First-principles data

## bare (111)-oriented rhodium surface, ordered monolayer of C6H6O (R-OH → RO* + ½ H2, R = phenyl), 3.22 × 10¹⁴ molecules/cm², 1 per cell
rev-vdW-DF2 results
remark: this kind of calculation missed its lab check; such tilts were far too large
tilt of the tails from the surface normal: 68 degrees

## bare (0001)-oriented ruthenium surface, ordered monolayer of the amine C10H6F17N (R-NH2 → RNH2*, R = 1H,1H,2H,2H-perfluorodecyl), 2.65 × 10¹⁴ molecules/cm², 1 per cell
rev-vdW-DF2 results
remark: this kind of calculation missed its lab check; such tilts were far too large
tilt of the tails from the surface normal: 50 degrees

## unfunctionalized GaN(10-10), ordered monolayer of the carboxylic acid C5H10O2 (R-COOH → RCOO* + H*, R = butyl, H* on a surface anion), 3.04 × 10¹⁴ molecules/cm², 1 per cell
rev-vdW-DF2 results
remark: this kind of calculation missed its lab check; such tilts were far too large
tilt of the tails from the surface normal: 88 degrees

## clean wz-ZnO(10-10) surface, ordered monolayer of the carboxylic acid C7H6O2 (R-COOH → RCOO* + H*, R = phenyl, H* on a surface anion), 2.98 × 10¹⁴ molecules/cm², 1 per cell
rev-vdW-DF2 results
remark: this kind of calculation missed its lab check; such tilts were far too large
tilt of the tails from the surface normal: 55 degrees